Formula	System	Functional	Remark	log10 θeq of the intact molecule at 250 °C, neglecting reactions
methylated amorphous SiO₂ with 2.8 × 10¹⁴ Si-CH₃/cm² and 1.4 × 10¹⁴ OH/cm² (SiOCH model)	ethanethiol adsorbed, surface cell area 1.45 nm², p = 10 Pa	transition-state theory on rev-vdW-DF2//r2SCAN+rVV10	not checked against measurements; one patch of a glass that a learned potential made; the slab may have a lower form	-6.8